Simulation summary

crystal	case	theory	remark	result
InGaZnO<sub>4</sub> with an amorphous structure	O atom (bonded to 1 In, 1 Ga and 1 Zn at 1.83 to 2.17 Å), quenched sample no. 1, free of defects	r2SCAN	such values missed their lab check; a learned potential made the glass	quadrupole coupling C_Q of ¹⁷O 5.58 MHz; field-gradient asymmetry η 0.34
amorphous In-Ga oxide (In:Ga = 1:1)	O atom (bonded to 2 In and 1 Ga; 3.97 Å from the defect) at an O vacancy holding two H (charge +2; as one H on metal and a hydroxyl; the missing O was bonded to 2 In and 1 Ga; nearest metals Ga at 1.9 Å, In at 2.3 Å, In at 2.3 Å, Ga at 3.6 Å and In at 3.7 Å)	HSE06 on r2SCAN geometries	such values missed their lab check; a learned potential made the glass	quadrupole coupling C_Q of ¹⁷O 5.01 MHz
a-In–Ga–Zn–O with cation ratio In:Ga:Zn = 3:2:1	O atom (of a hydroxyl; neighbours Zn at 2.10 Å (which has 5 O), In at 2.30 Å (5 O), In at 2.47 Å (6 O), In at 2.58 Å (6 O); H at 0.975 Å; 0.97 Å from the defect) at interstitial H (charge -1; as a hydroxyl; nearest metals Zn at 2.3 Å, Ga at 2.5 Å, In at 2.7 Å, In at 2.7 Å and In at 2.7 Å)	LAK on r2SCAN geometries	such values missed their lab check; a learned potential made the glass; it may ionize in a larger cell; metals trap two of the electrons, and in HSE06 such forms are almost never as stable as charge +1; includes a lasting rearrangement of the glass	quadrupole coupling C_Q of ¹⁷O -6.37 MHz; field-gradient asymmetry η 0.22
a-In–Ga–Zn–O with cation ratio In:Ga:Zn = 1:3:6	O atom (bonded to 1 Ga and 2 Zn at 1.79 to 2.00 Å), quenched sample no. 2, free of defects	r2SCAN	such values missed their lab check; a learned potential made the glass	quadrupole coupling C_Q of ¹⁷O 4.95 MHz; field-gradient asymmetry η 0.61
a-In–Ga–Zn–O with cation ratio In:Ga:Zn = 3:1:2	O atom (bonded to 2 In and 1 Ga at 1.82 to 2.13 Å), quenched sample no. 3, free of defects	LAK on r2SCAN geometries	such values missed their lab check; a learned potential made the glass	quadrupole coupling C_Q of ¹⁷O 4.23 MHz
a-In–Ga–Zn–O with cation ratio In:Ga:Zn = 10:1:1	O atom (bonded to 4 In; 3.48 Å from the defect) at interstitial H (charge -1; as a hydroxyl; nearest metals In at 2.6 Å, In at 2.6 Å, In at 2.6 Å, In at 2.7 Å and In at 3.4 Å)	HSE06 on r2SCAN geometries	such values missed their lab check; a learned potential made the glass; it may ionize in a larger cell; metals trap two of the electrons, and in HSE06 such forms are almost never as stable as charge +1	quadrupole coupling C_Q of ¹⁷O 2.31 MHz
In<sub>2</sub>O<sub>3</sub> with an amorphous structure	O atom (bonded to 4 In; 2.60 Å from the defect) at an O vacancy holding two H (charge 0; as two H on metals; the missing O was bonded to 4 In; nearest metals In at 1.8 Å, In at 2.4 Å, In at 2.5 Å, In at 3.1 Å and In at 3.7 Å)	LAK on r2SCAN geometries	such values missed their lab check; a learned potential made the glass	quadrupole coupling C_Q of ¹⁷O -1.94 MHz
amorphous In-Ga-Zn oxide (In:Ga:Zn = 1:3:2)	O atom (bonded to 1 Ga and 3 Zn at 1.87 to 2.12 Å), defect-free, quenched sample 4	r2SCAN	such values missed their lab check; a learned potential made the glass	quadrupole coupling C_Q of ¹⁷O 1.78 MHz; field-gradient asymmetry η 0.66
amorphous In-Zn-O with In:Zn = 5:1	O atom (bonded to 3 In and 1 Zn; 2.61 Å from the defect) at an O vacancy holding two H (charge 0; as two H on metals; the missing O was bonded to 3 In; nearest metals In at 2.0 Å, In at 2.1 Å, In at 2.3 Å, In at 2.8 Å and In at 3.3 Å)	LAK on r2SCAN geometries	such values missed their lab check; a learned potential made the glass	quadrupole coupling C_Q of ¹⁷O 2.37 MHz
amorphous In-Zn oxide (In:Zn = 1:2)	O atom (bonded to 1 In and 3 Zn; 2.51 Å from the defect) at an O vacancy (charge 0; the missing O was bonded to 2 In and 3 Zn; nearest metals Zn at 2.0 Å, In at 2.0 Å, Zn at 2.1 Å, In at 2.2 Å and Zn at 2.5 Å)	HSE06 on r2SCAN geometries	such values missed their lab check; a learned potential made the glass; it may ionize in a larger cell	quadrupole coupling C_Q of ¹⁷O -1.90 MHz
amorphous In-Ga-Zn oxide (In:Ga:Zn = 2:1:2)	O atom (bonded to 1 In, 1 Ga and 1 Zn; to 1 In, 2 Ga and 1 Zn without the defect; 1.58 Å from the defect) at an O vacancy holding two H (charge +2; as one H on metal and a hydroxyl; the missing O was bonded to 2 In, 1 Ga and 1 Zn; nearest metals Zn at 1.9 Å, In at 2.2 Å, Ga at 2.4 Å, In at 2.6 Å and Zn at 3.2 Å)	HSE06 on r2SCAN geometries	such values missed their lab check; a learned potential made the glass	quadrupole coupling C_Q of ¹⁷O -3.70 MHz
amorphous In-Ga-O with In:Ga = 2:1	O atom (bonded to 3 In and 1 Ga; 3.05 Å from the defect) at an O vacancy (charge +2; the missing O was bonded to 3 In and 1 Ga; nearest metals Ga at 2.1 Å, In at 2.2 Å, In at 2.6 Å, In at 2.6 Å and Ga at 3.3 Å)	HSE06 on r2SCAN geometries	such values missed their lab check; a learned potential made the glass	quadrupole coupling C_Q of ¹⁷O 4.18 MHz
a-In–Ga–Zn–O with cation ratio In:Ga:Zn = 1:1:2	O atom (bonded to 1 In and 3 Zn at 2.01 to 2.11 Å), quenched sample no. 4, free of defects	LAK on r2SCAN geometries	such values missed their lab check; a learned potential made the glass	quadrupole coupling C_Q of ¹⁷O -3.14 MHz
a-In–Ga–Zn–O with cation ratio In:Ga:Zn = 5:1:6	O atom (bonded to 4 Zn; 2.77 Å from the defect) at interstitial H (charge -1; as H on metal; nearest metals Zn at 1.7 Å, In at 2.0 Å, In at 2.8 Å, In at 3.0 Å and Zn at 3.1 Å)	r2SCAN	such values missed their lab check; a learned potential made the glass; usually not the lowest form at this charge; the sign means little, as η is near 1	quadrupole coupling C_Q of ¹⁷O 1.71 MHz; field-gradient asymmetry η 0.96
amorphous In-Zn oxide (In:Zn = 1:3)	O atom (bonded to 4 Zn; 3.20 Å from the defect) at an O vacancy (charge 0; the missing O was bonded to 1 In and 3 Zn; nearest metals Zn at 1.6 Å, Zn at 1.8 Å, In at 1.9 Å, Zn at 3.1 Å and Zn at 3.2 Å)	HSE06 on r2SCAN geometries	such values missed their lab check; a learned potential made the glass; it may ionize in a larger cell	quadrupole coupling C_Q of ¹⁷O -4.22 MHz
a-In–Ga–Zn–O with cation ratio In:Ga:Zn = 3:1:1	O atom (bonded to 1 In and 3 Zn; 2.91 Å from the defect) at an O vacancy holding one H (charge -1; as H on metal; the missing O was bonded to 3 In; nearest metals In at 1.8 Å, In at 2.0 Å, In at 2.5 Å, Zn at 2.6 Å and In at 3.6 Å)	HSE06 on r2SCAN geometries	such values missed their lab check; a learned potential made the glass; metals trap two of the electrons, and in HSE06 such forms are almost never as stable as charge +1	quadrupole coupling C_Q of ¹⁷O 3.78 MHz